DFT results

According to DFT (r2SCAN), an O atom (bonded to 3 In and 1 Zn; 3.09 Å from the defect) at interstitial H (charge -1; as a hydroxyl; nearest metals Zn at 2.5 Å, In at 2.7 Å, In at 2.9 Å, In at 2.9 Å and In at 3.1 Å) in indium zinc oxide (amorphous, 5 In per 1 Zn) (remark: such values missed their lab check; a learned potential made the glass; it may ionize in a larger cell; metals trap two of the electrons, and in HSE06 such forms are almost never as stable as charge +1; includes a lasting rearrangement of the glass) has a ¹⁷O NMR quadrupolar coupling parameter C_Q of -1.73 MHz and an asymmetry parameter η of the electric field gradient tensor of 0.15.

According to DFT (r2SCAN), an O atom (bonded to 1 In and 2 Ga at 1.89 to 2.06 Å) in indium gallium oxide (amorphous, 1 In per 2 Ga) (defect-free, quenched sample 3) (remark: such values missed their lab check; a learned potential made the glass) has a ¹⁷O NMR quadrupolar coupling parameter C_Q of 4.59 MHz and an asymmetry parameter η of the electric field gradient tensor of 0.59.

According to DFT (r2SCAN), an O atom (bonded to 3 Ga at 1.86 to 1.90 Å) in amorphous Ga-Zn oxide (Ga:Zn = 5:1) (defect-free, quenched sample 8) (remark: such values missed their lab check; a learned potential made the glass) has a ¹⁷O NMR quadrupolar coupling parameter C_Q of 5.71 MHz and an asymmetry parameter η of the electric field gradient tensor of 0.64.

At the LAK on r2SCAN geometries level, an O atom (bonded to 1 Ga and 3 Zn; 2.85 Å from the defect) at an O vacancy holding one H (charge +1; as H on metal; the missing O was bonded to 1 Ga and 3 Zn; nearest metals Ga at 1.7 Å, Zn at 2.0 Å, Zn at 2.3 Å, Zn at 2.4 Å and Zn at 3.4 Å) in gallium zinc oxide (amorphous, 1 Ga per 5 Zn) (remark: such values missed their lab check; a learned potential made the glass) shows a ¹⁷O NMR quadrupolar coupling parameter C_Q of 3.01 MHz.

According to LAK on r2SCAN geometries, an O atom (bonded to 2 In and 2 Zn; 3.52 Å from the defect) at an O vacancy (charge 0; the missing O was bonded to 2 In and 1 Zn; nearest metals In at 1.5 Å, In at 1.9 Å, Zn at 2.1 Å, Zn at 3.6 Å and In at 3.6 Å) in indium zinc oxide (amorphous, 2 In per 1 Zn) (remark: such values missed their lab check; a learned potential made the glass; includes a lasting rearrangement of the glass) has a ¹⁷O NMR quadrupolar coupling parameter C_Q of 3.28 MHz.

According to HSE06 on r2SCAN geometries, an O atom (bonded to 2 In and 1 Ga at 1.87 to 2.16 Å) in amorphous In-Ga-Zn oxide (In:Ga:Zn = 1:1:2) (defect-free, quenched sample 8) (remark: such values missed their lab check; a learned potential made the glass) has a ¹⁷O NMR quadrupolar coupling parameter C_Q of 5.41 MHz.

At the DFT (r2SCAN) level, an O atom (bonded to 2 Ga and 1 Zn at 1.84 to 1.99 Å) in amorphous In-Ga-Zn oxide (In:Ga:Zn = 1:2:1) (defect-free, quenched sample 7) (remark: such values missed their lab check; a learned potential made the glass) shows a ¹⁷O NMR quadrupolar coupling parameter C_Q of 5.61 MHz and an asymmetry parameter η of the electric field gradient tensor of 0.41.

According to DFT (r2SCAN), an O atom (bonded to 2 Ga and 1 Zn at 1.86 to 1.95 Å) (the lower in coupling of 2 such) in amorphous Ga-Zn oxide (Ga:Zn = 2:1) (defect-free, quenched sample 5) (remark: such values missed their lab check; a learned potential made the glass) has a ¹⁷O NMR quadrupolar coupling parameter C_Q of 5.63 MHz and an asymmetry parameter η of the electric field gradient tensor of 0.69.